PBEsol gives Be2K2PAs (P-6m2) (remark: without LO-TO splitting) an ω_max(Γ) of 587 cm^-1.
PET-MAD-S 1.6 (machine-learned potential) gives Sn5PbS6 (C2/m) an enthalpy of formation of -0.47 eV/atom.
HSE06 predicts that VNb3 (P4/mmm) has an enthalpy of formation of 0.07 eV/atom.
PBEsol gives Pd2Rb3KH4 (Amm2) (-1.6% uniaxial strain along [010]) a theoretical direct band gap of 1.072 eV.
rev-vdW-DF2 gives CoCdS2 (P-4m2) (remark: not the ground state; doubtful: it relaxed to a cell whose proportions differ from the given one's by over 8%) a volume of 20.3 Å^3/atom.
r²SCAN predicts that SiC3 (P31m) has an enthalpy of formation of 0.28 eV/atom.
optPBE-vdW predicts that Ni2BaP2 (I4/mmm) (at 3 GPa) has a volume of 18.1 Å^3/atom.
LDA predicts that LuRbSe2 (R-3m) (on the lattice of RbLaSe2) has a theoretical direct band gap of 2.173 eV.